DFT results

We ran r2SCAN+rVV10 on Pt(MeCp)Me3 adsorbed on bare CoSi2(111), ending in a Si-Co-Si trilayer (not dissociated, surface concentration 0.91E14 cm-2) and found that its shortest bond from adsorbate C to surface Si is 2.20 Å, its largest change in Pt-C bond length on adsorption is 0.122 Å, its largest change in C-C bond length on adsorption is 0.049 Å and its largest change in C-H bond length on adsorption is 0.010 Å.
We ran rev-vdW-DF2 on Ni/Si-terminated NiSi(111) with adsorbed CH3CH(CH3)NCCH3 and found that its shortest bond from adsorbate C to surface Si is 1.91 Å, its shortest bond from adsorbate N to surface Si is 1.86 Å, its longest C-C bond length within the adsorbate is 1.53 Å and its longest C-N bond length within the adsorbate is 1.49 Å.
When CH2C(CH2)N on Si-terminated TaSi2(10-12) is calculated with rev-vdW-DF2, the shortest bond from adsorbate C to surface Si is 1.94 Å, the shortest bond from adsorbate N to surface Si is 1.84 Å, the shortest bond from adsorbate N to surface Ta is 2.32 Å, the longest C-H bond length within the adsorbate is 1.10 Å, the longest C-C bond length within the adsorbate is 1.50 Å and the C-N bond length within the adsorbate is 1.45 Å.
When Co/Si-terminated CoSi(100) with adsorbed CHC is calculated with rev-vdW-DF2, the shortest bond from adsorbate C to surface Si is 1.83 Å, the shortest bond from adsorbate C to surface Co is 1.96 Å, the C-C bond length within the adsorbate is 1.28 Å and the C-H bond length within the adsorbate is 1.08 Å.
We ran rev-vdW-DF2 on CH3NCH2 adsorbed on Si/Ti-terminated C54-TiSi2(131) (axes a < b < c) and found that its shortest bond from adsorbate C to surface Si is 1.94 Å, its shortest bond from adsorbate N to surface Si is 1.86 Å, its shortest bond from adsorbate N to surface Ti is 2.23 Å, its longest C-H bond length within the adsorbate is 1.11 Å and its longest C-N bond length within the adsorbate is 1.48 Å.
When cyclo[CH(SiH3)CHCHCHCH]* on Si-terminated hexagonal MoSi2(10-11) is calculated with rev-vdW-DF2, the shortest bond from adsorbate C to surface Si is 1.92 Å, the longest Si-H bond length within the adsorbate is 1.50 Å, the Si-C bond length within the adsorbate is 1.90 Å and the longest C-C bond length within the adsorbate is 1.56 Å.